{"formula": "Sr3CaS4 (strontium calcium sulfide)", "sg": "Pm-3m, #221", "xc": "GGA-PBEsol", "remark": "without LO-TO splitting", "ω_max(Γ) [cm⁻¹]": 232}
{"formula": "RhMn intermetallic", "sg": "Pm-3m, #221", "xc": "r²SCAN", "D(E) averaged from about 0.2 eV below to about 0.2 eV above EF [states/eV per atom]": 0.816, "mean Fermi velocity ⟨vF⟩ [10⁵ m/s]": 4.077, "spin polarization P close to the Fermi level [%]": 68.17, "maximum local spin moment [μ_B]": 3.763, "experiment": "RhMn (tetragonal CuAu (L1_0) type, P4/mmm): ordered moment = 2.3 μB (for Mn, 77 K, neutron diffraction)"}
{"formula": "La2Ru4Si3GeN2", "sg": "Amm2, #38", "xc": "GGA-PBEsol", "D(E) averaged from about 0.4 eV below to about 0.4 eV above EF [states/eV per atom]": 0.424, "highest zone-center phonon frequency of the computed cell [cm⁻¹]": 953.4}
{"formula": "Ti2AlSiGe", "sg": "Imm2, #44", "xc": "HSE", "bulk modulus B [GPa]": 140}
{"formula": "AgMnO2 (silver manganese oxide)", "sg": "C2/m, #12", "xc": "HISS", "remark": "not the ground state", "maximum local spin moment [μ_B]": 3.525}
{"formula": "Rb3HCl2", "sg": "P-3m1", "xc": "r²SCAN", "remark": "without LO-TO splitting", "ω_max(Γ) [cm⁻¹]": 598}
{"formula": "Ru2CuAl", "sg": "P4mm", "xc": "GGA-PBEsol", "D(E) averaged from about 0.2 eV below to about 0.2 eV above EF [states/eV per atom]": 0.602, "mean Fermi velocity ⟨vF⟩ [10⁵ m/s]": 2.395, "Voigt–Reuss–Hill shear modulus [GPa]": 107.2, "Hill-averaged Young's modulus [GPa]": 277.1, "second-order elastic constant C11 [GPa]": 362.2, "second-order elastic constant C12 [GPa]": 136.9}
{"formula": "LuRhH6 (lutetium rhodium hydride)", "sg": "R-3m, #166", "case": "fixed LaRhH6 cell", "xc": "PBEsol+U+SOC", "computed minimum vertical band gap [eV]": 1.810}
{"formula": "Cu4Zn2Al intermetallic", "sg": "I4/mmm, #139", "xc": "MACE-MPA-0 (machine-learned potential)", "lowest Γ-point phonon frequency excluding acoustic modes (imaginary reported as negative) [cm⁻¹]": 49.56}
{"formula": "CsLuO2", "sg": "P63/mmc", "xc": "r²SCAN", "lowest Γ-point phonon frequency excluding acoustic modes (imaginary reported as negative) [cm⁻¹]": 34.65, "average high-frequency dielectric constant": 3.934, "long-wavelength refractive index n∞ averaged over polarisation directions": 1.983, "refractive index difference ne − no": -0.048}
{"formula": "HRhO2", "sg": "Pmn21", "xc": "HSE12", "computed minimum vertical band gap [eV]": 3.147}
{"formula": "AuIrTe2", "sg": "R-3m", "xc": "r²SCAN", "remark": "doubtful: two programs disagree under PBEsol", "E_f [eV per atom]": -0.21}
{"formula": "GePTe3", "sg": "R-3, #148", "case": "biaxially strained by +3% in the (0001) plane, cell otherwise fixed", "xc": "LDA", "remark": "without LO-TO splitting", "ω_max(Γ) [cm⁻¹]": 289}
{"formula": "K2SnHfSe4", "sg": "P2/m", "xc": "r2SCAN+SOC", "computed minimum vertical band gap [eV]": 0.350}
{"formula": "α-AgGaO2", "case": "+1% [11-20] uniaxial strain", "xc": "HSE", "strain averaged over the two transverse directions [%]": -0.222}
{"formula": "InGa2Sn", "sg": "Fm-3m", "xc": "AM05", "mean Fermi velocity ⟨vF⟩ [10⁵ m/s]": 12.88}
{"formula": "ZrHfGeS6", "sg": "P3m1, #156", "xc": "HSE", "computed band gap [eV]": 1.21}
{"formula": "BaPdPt2O6 (barium palladium platinum oxide)", "sg": "Cmmm, #65", "xc": "r2SCAN+rVV10", "D(E) averaged from about 0.2 eV below to about 0.2 eV above EF [states/eV per atom]": 0.178}
{"formula": "Sr2CaF6 (strontium calcium fluoride)", "sg": "Immm, #71", "xc": "r2SCAN+D3(BJ)-ATM", "atomic volume [Å³/atom]": 15.1}
{"formula": "CsCl-type LiPd", "sg": "Pm-3m", "case": "+2% biaxial strain in the (111) plane", "xc": "HSE", "computed band gap [eV]": 0.00}
{"formula": "SnSi4GeC4", "sg": "Cm, #8", "xc": "N12", "D(E) averaged from about 0.2 eV below to about 0.2 eV above EF [states/eV per atom]": 0.086}
{"formula": "cubic BAs", "sg": "F-43m, #216", "case": "biaxial ε∥ = +2%, (110) plane", "xc": "GGA-PBEsol", "ΔE vs. the undeformed cell [meV/atom]": 11.63, "mean in-plane stress σ∥ (positive = tensile) [GPa]": 6.663}
{"formula": "PtAlSi (platinum aluminum silicide)", "sg": "F-43m, #216", "case": "fixed PtGaSi cell", "xc": "r2SCAN+rVV10", "computed band gap [eV]": 0.00}
{"formula": "Li6AsP", "sg": "P-6m2", "xc": "PET-OMAD-S (machine-learned potential)", "atomic volume [Å³/atom]": 15.0}
{"formula": "rocksalt ZnO", "sg": "Fm-3m, #225", "xc": "DD-r2SCANH", "computed minimum vertical band gap [eV]": 4.455, "experiment": "ZnO (hexagonal, P63mc): band gap = 3.3 eV"}
{"formula": "W2IrAg intermetallic", "sg": "Pmmm, #47", "xc": "GGA-PBEsol", "remark": "without LO-TO splitting", "ω_max(Γ) [cm⁻¹]": 222}
{"formula": "TaCo2Ga", "sg": "Fm-3m", "case": "-3.6% biaxial strain in the (001) plane, other dimensions held", "xc": "WC", "magnetic moment per atom [μ_B/atom]": 0.44}
{"formula": "BaCu3O4 (barium copper oxide)", "sg": "Cmmm, #65", "xc": "GGA-PBEsol", "remark": "doubtful: two programs disagree under PBEsol", "magnetic moment per atom [μ_B/atom]": 0.06}
{"formula": "PdRh2Pt intermetallic", "sg": "I-4m2, #119", "xc": "WC", "D(E) averaged from about 0.2 eV below to about 0.2 eV above EF [states/eV per atom]": 1.712, "mean Fermi velocity ⟨vF⟩ [10⁵ m/s]": 3.187}
{"formula": "Sc2C3N6", "sg": "C2/m", "xc": "GGA-PBEsol", "long-wavelength refractive index n∞ averaged over polarisation directions": 2.429}
{"formula": "BaSr2As2 (barium strontium arsenide)", "sg": "P-3m1, #164", "xc": "AFQMC", "atomisation energy per atom [eV per atom]": 3.468}
{"formula": "AuCuIn2O4 (gold copper indium oxide)", "sg": "P-6m2, #187", "xc": "LAK", "electron effective mass [m_e]": 0.45}